Calculated properties

compound, case, method, remark, result
bare Ru(0001) slab, "reaction Ru(dmbd)(CO)3 → Ru(dmbd)(CO)2* + CO* (Ru(dmbd)(CO)3 = tricarbonyl(2,3-dimethylbutadiene)ruthenium) at a full inhibitor layer of acetylacetone (enol) (bound by Hacac → C5H7O2* + ½ H2; 2.5 per nm²), lateral cell area: 1.57 nm²", optB88-vdW//r2SCAN+rVV10, "not checked against measurements; the inhibitors move aside, over an unknown barrier; the top may be a constrained point on the way into the layer", transition-state energy (relative to the separated reactants) 0.84 eV
a-SiO2 slab with 4.1 surface OH per nm², "reaction [C4H7O2]* + Hf(NMe2)4 → NMe2* + [C4H7O2]Hf(NMe2)3 (Hf(NMe2)4 = tetrakis(dimethylamido)hafnium) at a full inhibitor layer of butanoic acid (bound by nPrCOOH + OH* → C4H7O2* + H2O; 3.4 per nm²), less one molecule per cell,, lateral cell area: 1.45 nm²", HSE06-D3(BJ)//r2SCAN+rVV10, not checked against measurements; a higher saddle may lie on the way; an unconfirmed saddle; one patch of a glass that a learned potential made; the slab has a lower form, transition-state energy (relative to the separated reactants) 0.37 eV; activation barrier (from the adsorbed state) 1.28 eV
"NH2/NH-terminated amorphous Si3N4 (4.3 NH2/nm², 4.3 NH/nm²)", "reaction [C6H4N3]* + Hf(NMe2)4 → NMe2* + [C6H4N3]Hf(NMe2)3 (Hf(NMe2)4 = tetrakis(dimethylamido)hafnium) at a full inhibitor layer of benzotriazole (bound by benzotriazole + NH2* → C6H4N3* + NH3; 3.4 per nm²), less one molecule per cell,, lateral cell area: 1.16 nm²", optB88-vdW//r2SCAN+rVV10, "not checked against measurements; from a constrained structure, not a true saddle; its edge-sharing tetrahedra may be unusually reactive; one patch of a glass that a learned potential made; the slab has a lower form; the top may be a constrained point on the way into the layer", transition-state energy (relative to the separated reactants) 0.45 eV
amorphous HfO2 with 6.7 OH per nm², "reaction O-H* + HfCp2Cl2 → O-Hf(C5H5)2Cl* + HCl (HfCp2Cl2 = dichlorobis(cyclopentadienyl)hafnium) at a full inhibitor layer of bis(dimethylamino)dimethylsilane (bound by SiMe2(NMe2)2 + H* → SiC4H12N* + C2H7N; 1.7 per nm²), less one molecule per cell,, 1.19 nm² cell", ωB97M-V//r2SCAN+rVV10, "not checked against measurements; from a constrained structure, not a true saddle; one patch of a glass that a learned potential made", "transition-state energy (relative to the separated reactants) 0.14 eV; activation barrier (from the adsorbed state) 1.60 eV; shift of the transition-state energy by the inhibitor (inhibited less uninhibited surface, each at its best site) 0.75 eV"
bare Cu(111) slab, "reaction Hf(NMe2)4 → C8H23HfN4* + H* (by C-H scission; Hf(NMe2)4 = tetrakis(dimethylamido)hafnium) at a full inhibitor layer of pyridine (bound by pyridine → C5H4N* + ½ H2; 4.7 per nm²), lateral cell area: 1.48 nm²", r2SCAN+rVV10, "not checked against measurements; the inhibitors move aside, over an unknown barrier", transition-state energy (relative to the separated reactants) 1.92 eV; activation barrier (from the adsorbed state) 2.57 eV
bare W(110), "reaction Hf(OtBu)4 → C16H35HfO4* + H* (by C-H scission; Hf(OtBu)4 = tetrakis(tert-butoxo)hafnium) at a full inhibitor layer of butanal (bound by butanal → C4H7O* + ½ H2; 4.0 per nm²), 1.48 nm² cell", r2SCAN+rVV10, not checked against measurements, "transition-state energy (relative to the separated reactants) 1.80 eV; activation barrier (from the adsorbed state) 2.58 eV; shift of the transition-state energy by the inhibitor (inhibited less uninhibited surface, each at its best site) 4.71 eV; reaction energy (from the separated reactants to the adsorbed products) 0.96 eV"
a-Al2O3 slab with 7.2 surface OH per nm², "reaction MoCl5 → MoCl4* + Cl* at a full inhibitor layer of butylsilane (bound by SiH3(nBu) + H* → SiC4H11* + H2; 2.7 per nm²), less one molecule per cell,, lateral cell area: 1.11 nm²", r2SCAN+rVV10, "not checked against measurements; from a constrained structure, not a true saddle; one patch of a glass that a learned potential made; the constraint may raise the top; the slab has a lower form", "transition-state energy (relative to the separated reactants) -0.88 eV; activation barrier (from the adsorbed state) 0.39 eV; shift of the transition-state energy by the inhibitor (inhibited less uninhibited surface, each at its best site) 0.88 eV"
bare TiN(100), "reaction RuCp2 → C10H9Ru* + H* (by C-H scission, on the surface's metal atoms; RuCp2 = bis(cyclopentadienyl)ruthenium) at a full inhibitor layer of 3-hexyne (bound by hexyne → C6H9* + ½ H2; 2.8 per nm²), 1.78 nm² cell", optB88-vdW//r2SCAN+rVV10, not checked against measurements; a higher saddle may lie on the way; an unconfirmed saddle, "transition-state energy (relative to the separated reactants) 2.20 eV; shift of the transition-state energy by the inhibitor (inhibited less uninhibited surface, each at its best site) 1.52 eV"